First-principles data

Si3N4/Si(001) stack, Si atom (bonded to 4 Si at 2.39 to 2.61 Å; 2.4 Å from the defect's centre; 2.3 Å into the Si from the interface) at a Si vacancy with added 2 H (charge 0; 4.3 Å into the Si from the interface) in a stack by HSE06 ΔSCF (remark: atoms' shifts narrowly missed their lab check; one small model of the interface; the frozen core made Si's shifts 12% too large in test molecules) → ΔBE(Si 2p) vs. the interior mean of defect-free Si 0.16 eV
amorphous oxide with a metal composition of In:Ga:Zn = 1:2:1, Ga atom (bonded to 4 O at 1.84 to 2.00 Å), defect-free, melt-quenched sample 2 by r²SCAN with semicore states (remark: such values missed their lab check; a learned potential made the glass) → ⁷¹Ga quadrupole coupling constant (C_Q) 27.2 MHz
bare Mo(110), C atom (bonded to O and Ru, and to 3 Mo of the surface) of intact adsorbed RuCpEt(CO)2, coverage 0.89 per nm² by RPBE ΔSCF on r²SCAN+rVV10 geometries (remark: not checked against measurements) → core-level C 1s binding-energy shift (relative to C bonded to O and Ru in gaseous RuCpEt(CO)2, after adding the adsorbate-free surface's work function) -3.21 eV
α-cristobalite SiO2(101) surface with 4.9 single silanol groups per nm², band of the bend of OH bonded to Si (mixed with the Si-O stretch of OH bonded to Si; 3 modes per cell) at the reacting site after the step O-H* + HfCl4 → O-HfCl3* + HCl, cell area 1.6 nm² by r²SCAN+rVV10 (remark: not checked against measurements; the product may have lower forms; less sure, as it couples to atoms that were held) → surface-normal component of the infrared intensity per cell 110 km/mol